When Hf2V6SiGe3 [C2] is calculated with OFR2 (remark: doubtful), the optical extinction coefficient at a wavelength of 589 nm is 3.359.
We ran r²SCAN+D4 on C6H10Se6 [C2] (at 6 GPa) and found that its cell volume per atom is 11 Å3/atom.
When Fe2NiAl3 [P4/mmm] is calculated with r2SCAN, the ΔEf is -0.3 eV per atom.
When Ti5Al [Cmmm] (+0.8% biaxial strain in the (001) plane) is calculated with PBEsol, the cell volume per atom is 16 Å3/atom.
We ran SevenNet-l3i5 (machine-learned potential) on AgRu [P4/mmm] and found that its ΔEf is 0.7 eV per atom.
We ran HSE06+D3 on C2H12Ga2N2 [P21/c] (at 0.5 GPa) and found that its calculated energy gap is 6.0 eV.
We ran HSE06 on KPrS2 [R-3m] (+1.6% biaxial strain in the (0001) plane) (remark: doubtful: the run may have ended in a false, metastable or unconverged electronic or spin state) and found that its max. atomic spin moment ms is 1.966 Bohr magnetons.
When VCuIn2 [P4/mmm] is calculated with r2SCAN, the K0 is 116 GPa.
When AgPd3Au2Sn8 [Pm] is calculated with r2SCAN, the N(E) within ~0.4 eV of EF is 0.349 states/eV per atom.
When Sn9Si2C [P3m1] is calculated with r2SCAN, the cell length a is 4.321 Å, the c lattice constant is 21.67 Å, the ρ_calc is 5.386 g/cm^3, the average nearest-neighbor distance is 2.576 Å, the min. C–1NN distance is 2.205 Å and the longest C bond length in the first coordination shell is 2.205 Å.
When IrCu4Ag [P3m1] is calculated with r2SCAN, the cell volume per atom is 13 Å3/atom.
We ran PBEsol on MgAgInSe2S [P1] (P1 order with 56% unlike pairs) and found that its me* is 0.10 mₑ.
When CoIrAgAl3 [I4/mmm] is calculated with PET-OMat-S (machine-learned potential), the lowest Γ-point phonon frequency excluding acoustic modes (imaginary reported as negative) is 63.80 cm-1.
When Tl2CuCl2Br2 [I4/mmm] (+2% biaxial strain in the (110) plane, other dimensions held) is calculated with vdW-DF-cx, the calculated energy gap is 0.0 eV.
When VPt3 [Pm-3m] is calculated with PBEsol, the N(E) within ~0.2 eV of EF is 1.069 states/eV per atom, the ⟨vF⟩ is 2.501 10⁵ m/s, the spin polarization ratio near the Fermi energy is 74.00 %, the Hill shear modulus is 124.0 GPa, the VRH Young's modulus is 323.1 GPa and the C11 is 392.1 GPa.
When CdSe2 [Fm-3m] is calculated with WC, the N(E) within ~0.2 eV of EF is 0.734 states/eV per atom and the ⟨vF⟩ is 7.217 10⁵ m/s.